PET-OMat-S (machine-learned potential) run on MgCuN (magnesium copper nitride) [F-43m, No. 216] finished: elastic modulus C11 = 213.5 GPa, elastic modulus C12 = 40.39 GPa, elastic modulus C44 = 0.19 GPa
r2SCAN meta-GGA run on SnPbCd2Zn4Te8 [Pm, No. 6], biaxial ε∥ = -1.2%, (010) plane finished: distance from tellurium to the furthest atom in its first coordination sphere = 3.015 angstrom, strain component in the direction normal to (010) = 0.937 %
HSE06 hybrid DFT run on rutile hafnium oxide, uniaxial [100] strain of -1% finished: calculated VBM–CBM gap = 5.69 eV [experiment: unstrained HfO2 (phase not stated): band gap 5.8 eV]
DFT (PBE) run on PZT 50/50 [P4mm, No. 99], uniaxial [110] strain of +0.75% finished: mean atomic volume = 14.3 Å3/atom
DFT-LDA run on WMoO6 (tungsten molybdenum oxide) [Cmcm, No. 63], biaxial ε∥ = -1.5%, (001) plane finished: mean atomic volume = 13.3 Å3/atom
SevenNet-0+D3(BJ) (machine-learned potential) run on LaScAl2O6 (lanthanum scandium aluminum oxide) [P2_1/c, No. 14] finished: frequency of the lowest Γ-point optical mode (negative values denote imaginary frequencies) = -59.79 cm^-1
r2SCAN meta-GGA run on insizwaite (platinum dibismuthide) finished: electronic density of states near the Fermi level (within about 0.4 eV) = 0.329 states/eV per atom
DFT (PBEsol) run on ScY2AlO6 (scandium yttrium aluminum oxide) [R3, No. 146] finished: density = 4.787 g/cm^3, mean distance to the closest neighbouring atom = 2.019 angstrom, lattice constant a = 5.437 angstrom, c lattice constant = 14.06 angstrom, average Y-site bond length (6 nearest neighbors) = 2.261 angstrom